First-principles data

Calculations on paired Ta_Hf and N_O substitution at the 180° DW on (100) in polar orthorhombic (Pca21) HfO2 (DW with inverted tetragonal pattern and registered polar layers, defect charge 0, at (0, 0, 0) and (0.25, -0.25, 0.25) in non-polar parent-cell coordinates, 3c-O site, wall area per defect 51 Å²) with PBEsol on r2SCAN+rVV10 geometries (remark: not checked against measurements) yield an absolute value of the defect energy difference between the two domains of 0.001 eV.